First-principles data

Within GGA-PBEsol, a (001) BaTiO3/CaTiO3 perovskite SL (1 and 1 cation planes in turn, stress-free, space group Pmm2, pseudocubic axes a ≤ b, single domain at 0 K and fixed strain) (remark: the same calculation in r2SCAN+rVV10 missed its lab check; the cell is polar, so this may be a frozen ferroelectric's response; its symmetry isn't settled) is found to have an out-of-plane dielectric constant between fields of ±1 MV/cm of 101, a ΔP⊥ at an out-of-plane field of 1 MV/cm of 8.88 μC/cm2 and an energy storage density (ESD) for a cross-plane field of 1 MV/cm of 4.25 J/cm³.
Within r2SCAN+rVV10 with PBEsol's Born charges and ε∞, Al-substituted BaZrO3 perovskite (2 Al replacing Zr, 1 O vacancy, 8-f.u. cell) (lowest-energy ordering among those sampled, stress-free, SG Amm2, pseudocubic lattice parameters a ≤ b ≤ c, single domain at 0 K under clamped (fixed-strain) conditions) (remark: not checked against measurements; its symmetry isn't settled) is found to have a c-axis relative permittivity between −1 and +1 MV/cm of 43.5, an induced polarization along c at 1 MV/cm of 3.76 μC/cm2 and a volumetric capacitive energy density at 1 MV cm⁻¹ along c of 1.88 J/cm³.
rutile-type TiO2 with 2 Al and 1 Mo substituted on the Ti sublattice per 16-formula-unit cell (lowest-energy ordering found, stress-free Cm structure, ideal rutile setting with a ≤ b, clamped single-domain response at 0 K) was studied in GGA-PBEsol (remark: the same calculation in r2SCAN+rVV10 missed its lab check; functionals disagree on whether it's polar; the cell is polar, so this may be a frozen ferroelectric's response; undoped rutile TiO2 comes out much too soft), where its c-axis relative permittivity between −1 and +1 MV/cm equals 233, its change in c-axis polarization on applying 1 MV/cm along c with the stiffer polarity equals 16.77 μC/cm2, its U_stored (1 MV/cm, E ∥ c, stiffer polarity) equals 7.25 J/cm³, its field-induced polarization at 1 MV/cm along c (softer field polarity) equals 24.25 μC/cm2 and its energy storage density at 1 MV/cm in the softer direction along the c axis equals 10.78 J/cm³.
Within r2SCAN+rVV10 with PBEsol's Born charges and ε∞, a periodic (111) heterostructure of alternating B1-phase SrO and BaO layers (layers 2 and 2 cation planes thick, unstressed R-3m cell, pseudo-cubic axes ordered a ≤ b ≤ c, one domain at 0 K, strain held fixed) (remark: not checked against measurements) is found to have an out-of-plane dielectric constant between fields of ±1 MV/cm of 27.5, a ΔP⊥ at an out-of-plane field of 1 MV/cm of 2.34 μC/cm2 and an energy storage density (ESD) for a cross-plane field of 1 MV/cm of 1.16 J/cm³.
Within r2SCAN+rVV10 with PBEsol's Born charges and ε∞, perovskite BaTiO3 with 1 Bi for Ba and 1 Sc for Ti in 8 formula units (one quasi-random cell, stress-free, space group R3m, pseudocubic axes a ≤ b ≤ c, single domain at 0 K and fixed strain) (remark: this method missed its lab check; the cell is polar, so this may be a frozen ferroelectric's response) is found to have a c-axis relative permittivity between −1 and +1 MV/cm of 42.9, a change in c-axis polarization on applying 1 MV/cm along c with the stiffer polarity of 3.46 μC/cm2, a U_stored (1 MV/cm, E ∥ c, stiffer polarity) of 1.71 J/cm³, a field-induced polarization at 1 MV/cm along c (softer field polarity) of 3.96 μC/cm2 and an energy storage density at 1 MV/cm in the softer direction along the c axis of 2.04 J/cm³.
the 8-formula-unit BaZrO3 perovskite supercell with 1 Mg substituted for Ba (stress-free, space group Amm2, pseudocubic axes a ≤ b ≤ c, single domain at 0 K and fixed strain) was studied in GGA-PBEsol (remark: not checked against measurements; the cell is polar, so this may be a frozen ferroelectric's response), where its dielectric constant along a between fields of ±1 MV/cm equals 38.2, its dielectric polarisation induced along a by a 1 MV cm⁻¹ field equals 3.29 μC/cm2 and its energy storage density at 1 MV/cm along the a axis equals 1.64 J/cm³.
Within r2SCAN+rVV10 with PBEsol's Born charges and ε∞, anatase TiO2 with 3 B for Ti and 1 interstitial B in 12 formula units (lowest arrangement found, stress-free, space group P1, the ideal anatase cell's axes a ≤ b, single domain at 0 K and fixed strain) (remark: this method missed its lab check) is found to have an εr along b between E = −1 and +1 MV/cm of 26.1, a polarisation response to a 1 MV/cm field along b, in the less polarisable sense of 2.19 μC/cm2, an energy-storage density W at E = 1 MV/cm (E ∥ b, stiffer polarity) of 1.09 J/cm³, an induced polarisation along the b axis at 1 MV/cm (softer polarity) of 2.25 μC/cm2 and a Wst (1 MV/cm, E ∥ b, softer sense) of 1.13 J/cm³.
the perovskite polymorph of KNbO3 ((110)-oriented film, biaxial strain +2%, space group Cm (No. 8), pc axes with a ≤ b, single domain, 0 K, strain-clamped) was studied in LDA (remark: the same calculation in r2SCAN+rVV10 missed its lab check; functionals give different space groups; seems to include a switch that may be irreversible; the cell is polar, so this may be a frozen ferroelectric's response; one mode may be slightly unstable), where its out-of-plane differential permittivity averaged over fields from −1 to +1 MV/cm equals 307, its induced OOP polarization at 1 MV/cm (dielectrically stiffer sense) equals 26.55 μC/cm2 and its energy-storage density W at 1 MV/cm normal to the film in the stiffer sense equals 4.79 J/cm³.
a cell of 16 MgO formula units in the NaCl structure with 2 Cd substituting for Mg (one quasi-random cell, stress-free, space group Fmmm, pseudocubic axes a ≤ b ≤ c, single domain at 0 K and fixed strain) was studied in LDA (remark: not checked against measurements; r2SCAN+rVV10 misses the rise in permittivity seen in real (Be,Mg)O films), where its c-axis relative permittivity between −1 and +1 MV/cm equals 11.7, its induced polarization along c at 1 MV/cm equals 0.95 μC/cm2 and its volumetric capacitive energy density at 1 MV cm⁻¹ along c equals 0.47 J/cm³.